{"formula": "free pair of neutral iron and indium atoms", "case": "lowest electronic state found, head-on collision, by centre-of-mass energy", "xc": "scalar-relativistic CCSD(T)", "remark": "not checked against measurements", "distance of closest approach at 1 eV [Å]": 2.046, "distance of closest approach at 3 eV [Å]": 1.887, "distance of closest approach at 300 eV [Å]": 0.844}
{"formula": "an isolated pair of neutral V and As atoms", "case": "lowest electronic state found, head-on collision, by centre-of-mass energy", "xc": "scalar-relativistic CCSD(T)", "remark": "not checked against measurements", "distance of closest approach at 1000 eV [Å]": 0.537, "distance of closest approach at 3000 eV [Å]": 0.3778}
{"formula": "an isolated pair of neutral Ni and Ba atoms", "case": "lowest electronic state found, head-on collision, by centre-of-mass energy", "xc": "scalar-relativistic LDA", "remark": "not checked against measurements", "distance of closest approach at 1 eV [Å]": 1.670, "distance of closest approach at 3 eV [Å]": 1.612, "distance of closest approach at 10 eV [Å]": 1.483, "distance of closest approach at 30 eV [Å]": 1.303, "distance of closest approach at 100 eV [Å]": 1.070, "distance of closest approach at 300 eV [Å]": 0.860}
{"formula": "free pair of neutral lithium and arsenic atoms", "case": "lowest electronic state found, head-on collision, by centre-of-mass energy", "xc": "scalar-relativistic MP2", "remark": "not checked against measurements", "distance of closest approach at 1 eV [Å]": 1.713, "distance of closest approach at 3 eV [Å]": 1.538, "distance of closest approach at 10 eV [Å]": 1.213, "distance of closest approach at 30 eV [Å]": 0.916, "distance of closest approach at 100 eV [Å]": 0.659, "distance of closest approach at 300 eV [Å]": 0.4581}
{"formula": "an isolated pair of neutral Na and Sr atoms", "case": "lowest electronic state found, head-on collision, by centre-of-mass energy", "xc": "scalar-relativistic MP2", "remark": "not checked against measurements", "distance of closest approach at 1000 eV [Å]": 0.4776, "distance of closest approach at 3000 eV [Å]": 0.3112}
{"formula": "free pair of neutral antimony and lanthanum atoms", "case": "lowest electronic state found, head-on collision, by centre-of-mass energy", "xc": "scalar-relativistic CCSD(T)", "remark": "not checked against measurements", "distance of closest approach at 1 eV [Å]": 2.207, "distance of closest approach at 3 eV [Å]": 2.110, "distance of closest approach at 10 eV [Å]": 1.911, "distance of closest approach at 30 eV [Å]": 1.646, "distance of closest approach at 100 eV [Å]": 1.313, "distance of closest approach at 300 eV [Å]": 1.019}
{"formula": "free pair of neutral manganese and zinc atoms", "case": "lowest electronic state found, head-on collision, by centre-of-mass energy", "xc": "scalar-relativistic CCSD(T)", "remark": "not checked against measurements; less sure, as one determinant describes the pair poorly", "distance of closest approach at 3 eV [Å]": 1.944, "distance of closest approach at 30 eV [Å]": 1.268}
{"formula": "an isolated pair of neutral F and Sn atoms", "case": "lowest electronic state found, head-on collision, by centre-of-mass energy", "xc": "scalar-relativistic Hartree-Fock", "remark": "not checked against measurements", "distance of closest approach at 1000 eV [Å]": 0.4837, "distance of closest approach at 3000 eV [Å]": 0.3153}
{"formula": "free pair of neutral cesium and gold atoms", "case": "lowest electronic state found, head-on collision, by centre-of-mass energy", "xc": "scalar-relativistic CCSD(T)", "remark": "not checked against measurements", "distance of closest approach at 1 eV [Å]": 2.141, "distance of closest approach at 3 eV [Å]": 2.026, "distance of closest approach at 10 eV [Å]": 1.814, "distance of closest approach at 30 eV [Å]": 1.571, "distance of closest approach at 100 eV [Å]": 1.289, "distance of closest approach at 300 eV [Å]": 1.041}
{"formula": "free pair of neutral neon and gallium atoms", "case": "lowest electronic state found, head-on collision, by centre-of-mass energy", "xc": "scalar-relativistic CCSD(T)", "remark": "not checked against measurements", "distance of closest approach at 1 eV [Å]": 1.977, "distance of closest approach at 3 eV [Å]": 1.647, "distance of closest approach at 10 eV [Å]": 1.338, "distance of closest approach at 30 eV [Å]": 1.099, "distance of closest approach at 100 eV [Å]": 0.860, "distance of closest approach at 1000 eV [Å]": 0.4239}
{"formula": "free pair of neutral carbon and barium atoms", "case": "lowest electronic state found, head-on collision, by centre-of-mass energy", "xc": "scalar-relativistic Hartree-Fock", "remark": "not checked against measurements", "distance of closest approach at 1 eV [Å]": 1.849, "distance of closest approach at 3 eV [Å]": 1.694, "distance of closest approach at 10 eV [Å]": 1.415, "distance of closest approach at 30 eV [Å]": 1.176, "distance of closest approach at 100 eV [Å]": 0.913, "distance of closest approach at 300 eV [Å]": 0.664}
{"formula": "free pair of neutral chlorine and strontium atoms", "case": "lowest electronic state found, head-on collision, by centre-of-mass energy", "xc": "scalar-relativistic CCSD(T)", "remark": "not checked against measurements", "distance of closest approach at 1 eV [Å]": 1.902, "distance of closest approach at 3 eV [Å]": 1.823, "distance of closest approach at 10 eV [Å]": 1.643, "distance of closest approach at 30 eV [Å]": 1.388, "distance of closest approach at 100 eV [Å]": 1.069, "distance of closest approach at 300 eV [Å]": 0.795}